Simulation summary

Compound & Space group & Functional & Remark & Result \\
\hline
fcc Au(111)/rhombohedral CaSnF$_{6}$(11$\bar{2}$0) interface, coincidence cell 2 & - & r2SCAN+rVV10 & - & shortest interatomic distance across the interface 2.50 angstrom; interface dipole Δ 0.263 eV \\
ZrCuSiAs-type SmMnAsO & P4/nmm & DFT-r2SCAN & - & D$_{calc}$ 6.84 g/cc; formation energy with respect to competing phases -110 meV/atom \\
Mg2Ir2Be & P4/mbm & DFT-r2SCAN & the crystal is unstable & exothermicity of the reaction with Mg(s) 0.54 eV per Mg atom \\
β-Ga$_{2}$O$_{3}$/β-(Al$_{x}$Ga$_{1-x}$)$_{2}$O$_{3}$ (x = 0.75) interface, coherently strained to ($\bar{2}$01)-oriented β-Al$_{0.75}$Ga$_{1.25}$O$_{3}$ & - & a dielectric-dependent hybrid with spin–orbit coupling & this method failed a lab check: barrier for holes & valence band offset E$_{v}$(β-Ga$_{2}$O$_{3}$) − E$_{v}$(β-Al$_{1.5}$Ga$_{0.5}$O$_{3}$) 0.398 eV \\
Rh(001) on top of AlF$_{3}$(11$\bar{2}$0) & - & r2SCAN+rVV10 & this method failed a lab check: a work of adhesion's change between two substrates & ideal work of separation (W$_{sep}$) 0.490 J/m²; interfacial work of adhesion (bounded above by 2γ of the metal) 0.492 J/m²; Young's contact angle 147 deg \\
P63/mcm Zr5Ge3(10-10) on Fm-3m ThO2(110), fit 2 & - & r2SCAN+rVV10 & - & shortest interatomic distance across the interface 2.25 angstrom; interface dipole Δ 2.78 eV \\
Nb2CS MAX phase & P63/mmc & DFT-r2SCAN & - & magnetic moment 0.00 μ_B/atom \\
orthorhombic Mo$_{2}$C(010)/rhombohedral GaF$_{3}$(01$\bar{1}$2) interface & - & r2SCAN+rVV10 & - & shortest interatomic distance across the interface 2.07 angstrom; interface dipole Δ -3.22 eV \\